| compound | method | remark | reaction enthalpy ΔHr (298 K) [kJ/mol] |
|---|---|---|---|
| the gas-phase ligand exchange TiI4 + AlH3 → TiHI3 + AlH2I | CCSD(T)//ωB97X-D3(BJ) | not checked against measurements | 28.2 |
| the gas-phase silylation WOCl4 + SiHCl3 → WO(SiCl3)Cl3 + HCl | PBE0-D3(BJ)//ωB97X-D3(BJ) | not checked against measurements | 63.4 |